SrEuZn₂O₂S₂ [P3m1] by r2SCAN => magnetization 0.54 T, DOS spin polarization at EF 86 %
Ti12ZnSn3 [Pmmm] by r2SCAN => magnetization 0.083 T, DOS spin polarization at EF 21 %
CoIr [Pmmn] by r2SCAN => magnetization 1.02 T, DOS spin polarization at EF -24 %
SrHfNi10 [Pmmm] by r2SCAN => magnetization 0.29 T, DOS spin polarization at EF -56 %
HgFe₂Cl₆ [P2₁/c] by r2SCAN+U+rVV10 => magnetization 0.048 T
La₆ZnSb₂ [P6̄2m] by r2SCAN+rVV10 => magnetization 0.23 T, DOS spin polarization at EF 38 %
NaPtO₃ [R3̄] by r2SCAN => magnetization 0.19 T, DOS spin polarization at EF -79 %
Pu₂Br₄F [R3̄m] by r2SCAN+rVV10 => magnetization 0.65 T, DOS spin polarization at EF 100 %
CrAm₃N₅ [I4/mcm] by r2SCAN => magnetization 1.77 T, DOS spin polarization at EF 100 %
Ti₂NbMo₂ [R3̄m] by r2SCAN => magnetization 0.043 T, DOS spin polarization at EF -2 %
Sr₄CaYCu₄Co₂O₁₄ [C2/m] by r2SCAN+U => magnetization 0.25 T, DOS spin polarization at EF 65 %
Tl3AmS3 [P21/m] by r2SCAN+rVV10 => magnetization 0.34 T, DOS spin polarization at EF 100 %
Ti₂PtAl [F4̄3m] by r2SCAN => magnetization 0.56 T, DOS spin polarization at EF 100 %
FePd₂Cu₂ [C2/m] by r2SCAN => magnetization 0.64 T, DOS spin polarization at EF -33 %
InAm₂SbO₇ [Imma] by r2SCAN => magnetization 0.94 T
TiV₃Sb₂(PO₄)₆ [P1] by r2SCAN+U => magnetization 0.17 T
U₃HfZr₂N₆ [C2/m] by r2SCAN => magnetization 0.47 T, DOS spin polarization at EF 8 %
VNi5Pd2 [Pbam] by r2SCAN => magnetization 0.22 T, DOS spin polarization at EF -62 %
Ni₈Pt [I4/mmm] by r2SCAN => magnetization 0.76 T, DOS spin polarization at EF -76 %
ZnPaF₆ [Fm3̄m] by r2SCAN => magnetization 0.078 T
BaScSb [P4/nmm] by r2SCAN+rVV10 => magnetization 0.23 T, DOS spin polarization at EF 64 %
RbNa₂CeBr₆ [R3] by r2SCAN+U => magnetization 0.033 T
InUCl₄ [C2/c] by r2SCAN+U => magnetization 0.18 T
WMnCo2 [P4/mmm] by r2SCAN => magnetization 1.53 T, DOS spin polarization at EF 73 %
Rb₂Np₂Se₅ [Cmce] by r2SCAN+rVV10 => magnetization 0.27 T, DOS spin polarization at EF 100 %
AgCu₂PuCl₈ [P1̄] by r2SCAN+U+rVV10 => magnetization 0.040 T
Ti3Co4Ga [R-3m] by r2SCAN => magnetization 0.34 T, DOS spin polarization at EF 100 %
RbCr3Te5 [C2/m] by r2SCAN+rVV10 => magnetization 0.14 T
Pb₂Cu₃O₂(NO₃)₂(SeO₃)₂ [Cmc2₁] by r2SCAN+rVV10 => magnetization 0.10 T
Li₃Mn₂PuS₆ [C2/m] by r2SCAN => magnetization 0.70 T, DOS spin polarization at EF 100 %
Ag₅Cu₃HP₄O₁₆ [C2/c] by r2SCAN => magnetization 0.034 T
Sr₄ZnTi₃O₁₂ [Im3̄m] by r2SCAN => magnetization 0.096 T, DOS spin polarization at EF -82 %